Calculated properties

crystal, system, theory, remark, result
amorphous ternary oxide containing gallium and zinc in a mole ratio of 5 to 1, "O atom (bonded to 3 Ga and 1 Zn; 2.95 Å from the defect) at an O vacancy holding one H (charge -1; as H on metal; the missing O was bonded to 3 Ga; nearest metals Ga at 1.9 Å, Ga at 2.0 Å, Ga at 2.5 Å, Ga at 2.9 Å and Zn at 3.0 Å)", LAK on r2SCAN geometries, such values missed their lab check; a learned potential made the glass; metals trap two of the electrons; includes a lasting rearrangement of the glass, nuclear quadrupole coupling constant C_Q of ¹⁷O 3.24 MHz
amorphous Ga-Zn oxide (Ga:Zn = 1:1), "O atom (of a hydroxyl; neighbours Zn at 1.91 Å (which has 4 O), Zn at 1.99 Å (3 O); H at 0.969 Å; 0.97 Å from the defect) at interstitial H (charge -1; as a hydroxyl; nearest metals Zn at 2.5 Å, Zn at 2.6 Å, Zn at 3.0 Å, Ga at 3.0 Å and Zn at 3.2 Å)", LAK on r2SCAN geometries, such values missed their lab check; a learned potential made the glass; metals trap two of the electrons, nuclear quadrupole coupling constant C_Q of ¹⁷O -7.40 MHz; EFG tensor asymmetry 0.55
low-density non-crystalline InGaZnO4 (mass density 4.75 g/cm³), "O atom (bonded to 1 In and 3 Zn; 3.67 Å from the defect) at an O vacancy with one H 4.1 Å away (charge +1; as H on metal; the missing O was bonded to 2 Ga and 1 Zn; the metals nearest to the vacant site are Zn at 2.0 Å, Ga at 2.5 Å, Ga at 3.3 Å, In at 3.6 Å and In at 3.7 Å)", LAK on r2SCAN geometries, such values missed their lab check; a learned potential made the glass; includes a lasting rearrangement of the glass, nuclear quadrupole coupling constant C_Q of ¹⁷O -2.91 MHz
amorphous 2:3:1 indium-gallium-zinc oxide, "O atom (bonded to 2 In and 1 Ga; 3.32 Å from the defect) at an O vacancy holding one H (charge -1; as H on metal; the missing O was bonded to 2 In and 1 Ga; nearest metals In at 1.6 Å, Ga at 2.4 Å, In at 2.4 Å, Ga at 2.8 Å and Zn at 3.1 Å)", r2SCAN meta-GGA, "such values missed their lab check; a learned potential made the glass; metals trap two of the electrons, and in HSE06 such forms are almost never as stable as charge +1", nuclear quadrupole coupling constant C_Q of ¹⁷O 4.41 MHz; EFG tensor asymmetry 0.42